At the r2SCAN level, LaGaB2O6 (R-3c, #167) shows an enthalpy of formation of -2.83 eV per atom.
According to r2SCAN+rVV10, Cu2SiS3 (Cmc21, #36) has an enthalpy of formation of -0.55 eV per atom.
At the r2SCAN level, GaCoMn2 (R-3m, #166) shows an enthalpy of formation of -0.13 eV per atom.
At the r2SCAN level, Na6(C2)(CN2)2 (Fmmm) shows an enthalpy of formation of -0.37 eV per atom.
According to PBE, PdRhMn2 (Fm-3m, #225) has an enthalpy of formation of -0.17 eV per atom.
According to r2SCAN, Be4CoSi (F-43m, #216) has an enthalpy of formation of -0.15 eV per atom.
According to r2SCAN, EuIrSb (I41md) has an enthalpy of formation of -0.73 eV per atom.
At the r2SCAN+U level, CrBaCsF6 (P63mc, #186) shows an enthalpy of formation of -3.47 eV per atom.
According to PBE+U, FeRhO3 (R3c) has an enthalpy of formation of -1.32 eV per atom.
At the PBE level, VNaN2 (P41212, #92) shows an enthalpy of formation of -0.73 eV per atom.
At the PBE level, TaBeB (P63/mmc) shows an enthalpy of formation of -0.67 eV per atom.
At the r2SCAN level, Rh2UGe2 (P4/nmm, #129) (spin polarization neglected) shows an enthalpy of formation of -0.54 eV per atom.